DFT results

When the dipolar dissociation (DD) channel e⁻ + TaCl5(OH2) → Cl⁻ + [TaCl4(OH2)]⁺ + e⁻ (gas phase) is calculated with B2GP-PLYP-D3(BJ)//ωB97X-D3(BJ) (remark: not checked against measurements), the thermochemical threshold at 0 K is 6.95 eV.
When Janus MoSSe (S-Mo-Se from bottom to top) on monolayer MoSe2 with AbA BaB stacking (stacking order: bottom → top, anions: uppercase, in-plane lattices: strained to match) is calculated with rev-vdW-DF2 (remark: not checked against measurements), the VB edge position relative to E_vac on the upper side is -4.823 eV and the CBM energy referenced to the top-surface vacuum level is -3.999 eV.
When Mo(C6H6)2 adsorbed on amorphous Ta2O5 with 4.7 OH per nm² (1.27 nm² cell) is calculated with transition-state theory on optB88-vdW//r²SCAN+rVV10 (remark: not checked against measurements; a structure isn't fully relaxed; one patch of a glass that a learned potential made; the slab has a lower form), the Arrhenius activation energy E_a,des for desorption of the intact molecule, T = 250 °C is 1.16 eV, the log10 of the first-order rate constant for molecular desorption in s⁻¹ at 150 °C is 3.0, the log10 of the first-order rate constant for molecular desorption in s⁻¹ at 250 °C is 5.7, the log10 of the first-order rate constant for molecular desorption in s⁻¹ at 350 °C is 7.4 and the log10 of the first-order rate constant for molecular desorption in s⁻¹ at 450 °C is 8.7.
When BO adsorbed on the Al-terminated Al3Ti(110) surface is calculated with rev-vdW-DF2, the shortest B–Ti bond length between adsorbate and surface is 2.15 Å, the shortest B–Al bond length between adsorbate and surface is 2.21 Å, the shortest O–Al bond length between adsorbate and surface is 1.88 Å and the adsorbate B–O bond length is 1.32 Å.
We ran rev-vdW-DF2 on SiF/RhSi(011) (MnP-type, Si-terminated, axes b < a < c) (remark: this method missed its lab check) and found that its energy of formation from HF(g), SiH4(g) and H2(g) is -1.85 eV.
When diffusion of the pair of substitutional S and a vacancy on Si sites in bulk C11b WSi2 is calculated with PBEsol (remark: not checked against measurements), the migration activation energy is 1.22 eV.
We ran optB88-vdW//r²SCAN+rVV10 on the reaction AlEt3 → AlEt2* + Et* (AlEt3 = triethylaluminium) on pristine W(110) (slab cell with a surface area of 1.13 nm²) (remark: r2SCAN+rVV10 missed its lab check on barriers; a lower path may exist; the saddle may be that of another motion) and found that its transition-state energy relative to the separated reactants is -2.15 eV and its highest barrier measured from an on-path minimum is 0.08 eV.
When gaseous AlMe2(AsH3)⁺ (cation of: (arsine)dimethylaluminium) is calculated with ωB97M-V//ωB97X-D3(BJ), the spin degeneracy of the electronic ground state is 1.